DFT results

## In1 La2 Pd3 Sn4 (P-4m2)
DFT (r2SCAN) results
average interband ε₂ between 800 and 2500 nm: 23

## Sc2Ni6C (P4/mmm)
DFT (r2SCAN) results
mean atomic volume: 11.8 Å3/atom